With r²SCAN, we obtain for Co$_2$Ni$_4$B$_3$ in I4/mcm a V/N of 8.6 Å^3/atom.